r2SCAN with HSE06's shift gives a-Ga–As–Sb–Se (14 at.% Ga, 24 at.% As, 14 at.% Sb and 48 at.% Se) (remark: a learned potential made the glass; this method failed a lab check: Tauc gap, between like materials) a theoretical Tauc gap of 1.233 eV.
HSE06 gives Cl on O's site in amorphous TeO2 (mean over sites, Fermi level at the valence band's top, against Cl2 molecules and O2 molecules) (remark: this method failed its lab check; a learned potential made the glass; the carrier often lies away from the defect) a formation energy (charge -1) of 4.25 eV.
r2SCAN+rVV10 gives a-SnAlGaOx (Sn:Al:Ga = 59:25:16) (remark: a learned potential made the glass) a harmonic heat capacity (500 K) of 0.524 J/(g K) and a harmonic heat capacity (600 K) of 0.544 J/(g K).
r2SCAN+rVV10 predicts that amorphous Sn14As5Se72Te9 (remark: a learned potential made the glass) has a mean Born charge (As) of 1.79 e, a mean Born charge (Se) of -0.80 e, a mean Born charge (Sn) of 2.98 e and a mean Born charge (Te) of 0.72 e.
HSE06 predicts that Ir on Ga's site in amorphous InGaZnO4 (mean over sites) (remark: this method missed its lab check; a learned potential made the glass) has a vertical level above valence band (charge -1 to 0) of 1.78 eV, a vertical level below conduction band (charge -1 to 0) of 0.89 eV, a vertical level above valence band (charge -2 to -1) of 2.17 eV and a vertical level below conduction band (charge -2 to -1) of 0.52 eV.
r2SCAN gives Co–Cu–Nb–Ti–Zr metallic glass (43 at.% Co, 14.2 at.% Cu, 14.2 at.% Nb, 14.2 at.% Ti and 14.2 at.% Zr) (remark: a learned potential made the glass) a harmonic heat capacity (100 K) of 0.229 J/(g K), a harmonic heat capacity (150 K) of 0.292 J/(g K), a harmonic heat capacity (200 K) of 0.322 J/(g K), a harmonic heat capacity (250 K) of 0.338 J/(g K), a harmonic heat capacity (300 K) of 0.347 J/(g K) and a harmonic heat capacity (400 K) of 0.357 J/(g K).
HSE06 predicts that nitrogen at an interstitial site (N_i) in a-GaO (atomic ratio Ga:O = 40:60) (site average at E_F = E_v, μ from the N2 molecule) (remark: this method failed its lab check; a learned potential made the glass) has a formation energy (charge +1) of 1.54 eV, a formation energy (charge 0) of 3.80 eV, a formation energy (charge -1) of 6.59 eV, a formation energy (charge -2) of 9.77 eV and a formation energy (charge -3) of 12.39 eV.
r2SCAN+rVV10 gives a-Sn-Zn-O (cation ratio Sn:Zn = 77:23) (remark: a learned potential made the glass) a Cahill-Pohl minimum thermal conductivity at 300 K of 0.96 W/(m K), a Cahill-Pohl minimum thermal conductivity at high temperature of 1.1 W/(m K), a longitudinal speed of sound of 5.21 km/s and a transverse speed of sound of 2.68 km/s.
HSE06 gives a bismuth atom occupying an aluminum site in amorphous O0.625Al0.25Hf0.125 (average over sites) (remark: this method missed its lab check; a learned potential made the glass) a vertical level above valence band (charge +2 to +1) of 3.28 eV, a vertical level below conduction band (charge +2 to +1) of 2.45 eV, a vertical level above valence band (charge +1 to +2) of 0.28 eV, a vertical level below conduction band (charge +1 to +2) of 5.45 eV, a vertical level above valence band (charge +1 to 0) of 2.90 eV and a vertical level below conduction band (charge +1 to 0) of 2.83 eV.
r2SCAN+rVV10 gives a-AlSrKOx (Al:Sr:K = 63:21:16) (remark: a learned potential made the glass) a Cahill-Pohl minimum thermal conductivity at 300 K of 0.98 W/(m K), a Cahill-Pohl minimum thermal conductivity at high temperature of 1.1 W/(m K), a longitudinal speed of sound of 5.72 km/s and a transverse speed of sound of 3.13 km/s.
HSE06 predicts that indium incorporated on the aluminum site (InAl) in a-ZrAlO (atomic ratio Zr:Al:O = 18.2:18.2:63.6) (average over sites) (remark: this method failed its lab check; a learned potential made the glass; the carrier often lies away from the defect) has a transition level above valence band (+1/0) of 0.81 eV and a transition level below conduction band (+1/0) of 4.46 eV.
r2SCAN+rVV10 gives a-Ge–Si–Te–Se (46 at.% Ge, 17 at.% Si, 10 at.% Te and 27 at.% Se) (remark: a learned potential made the glass; this method failed its lab check; its conductivities tend to be low) a Allen-Feldman thermal conductivity at 300 K of 0.210 W/(m K) and a thermal diffusivity at 300 K of 0.145 mm²/s.
r2SCAN+rVV10 gives a-SiGePOx (Si:Ge:P = 80:12:8) (remark: a learned potential made the glass; the cells have voids) a harmonic heat capacity (100 K) of 0.254 J/(g K), a harmonic heat capacity (150 K) of 0.393 J/(g K), a harmonic heat capacity (200 K) of 0.509 J/(g K), a harmonic heat capacity (250 K) of 0.606 J/(g K), a harmonic heat capacity (300 K) of 0.688 J/(g K) and a harmonic heat capacity (400 K) of 0.814 J/(g K).
r2SCAN+rVV10 predicts that amorphous Si60C40 at 2.266 g/cm³ (remark: a learned potential made the glass; this method failed its lab check; its conductivities tend to be low) has a Allen-Feldman thermal conductivity at 300 K of 0.816 W/(m K) and a thermal diffusivity at 300 K of 0.470 mm²/s.
HSE06 predicts that a-Si-Mg-O-N (cation ratio Si:Mg = 92:8, N/(N+O) = 0.21) (remark: a learned potential made the glass) has a theoretical gap with tail states of 5.198 eV.
r2SCAN+rVV10 predicts that a-HfYAlTiOx (Hf:Y:Al:Ti = 54:24:11:11) (remark: a learned potential made the glass) has a mean Born charge (Al) of 3.00 e, a mean Born charge (Hf) of 4.92 e, a mean Born charge (O) of -2.42 e, a mean Born charge (Ti) of 4.61 e and a mean Born charge (Y) of 3.90 e.